{"compound": "Hf2Mn3Nb", "space_group": "P2_1/m, no. 11", "method": "DFT-r2SCAN", "density [g/cm³]": 10.99, "energy above competing phases [meV/atom]": 166, "cohesive energy [eV/atom]": 4.80, "states at Fermi level [per eV per atom]": 0.49}
{"compound": "As3LaZn3", "space_group": "Pnma, no. 62", "method": "r²SCAN's bands fitted to HSE06's (with spin-orbit coupling)", "band gap of the bands used, in HSE06 with spin-orbit coupling [eV]": 0.38}